| compound | space group | system | functional | remark | average DOS within approximately ±0.4 eV of the Fermi level [states/eV per atom] |
|---|---|---|---|---|---|
| Cu2MoTi5 | I4/mmm, tetragonal | neutral Ti on the Mo site (TiMo), 32-atom cell | vdW-DF3-opt1 | - | 1.343 |
| Co3NiSi8 | P4/mmm, tetragonal | substitutional Bi impurity at the Si site (BiSi) (next to 2 Co and 2 Ni), 1 in 32 | r2SCAN+SOC | - | 0.253 |
| B4InN4P | R3m, rhombohedral | substitutional As impurity at the P site (AsP), 25% As | r2SCAN meta-GGA | - | 0.127 |
| Au3Cu | Pm-3m | Pd substituting for Cu, 25% Pd | HISS | - | 0.231 |
| MoRu4Al3 | P4/mmm | neutral Ru vacancy, 32-atom cell | GGA-PBEsol | - | 0.462 |
| Si3Y | I4/mmm, tetragonal | substitutional Yb impurity at the Y site (YbY) (site 1 of 2), 1 in 8 | PBEsol+U | - | 0.359 |
| B1 scandium phosphide | - | neutral P vacancy defect (VP), 32-atom cell | GGA-PBEsol | - | 0.251 |
| La8Sb5Te | I-4, tetragonal | substitutional Pb impurity at the Sb site (PbSb) (site 2 of 2), 1 in 10 | HSE06 hybrid DFT | - | 0.795 |
| infinite-layer CuO2Sr | - | substitutional Si impurity at the Cu site (SiCu), 1 in 8 | HISS | - | 0.143 |
| ordered Sc2CS0.5Se0.5 | P-6m2, hexagonal | substitutional N impurity at the C site (NC), 1 in 8 | N12 | - | 0.188 |
| TiMo3S4Se4 | P3m1 | - | GFN1-xTB (tight binding) | doubtful: it relaxed to a cell whose proportions differ from the given one's by over 8% | 0.238 |
| CuInSn | R-3m, rhombohedral | neutral H interstitial (H_i), 24-atom cell | r2SCAN meta-GGA | - | 0.322 |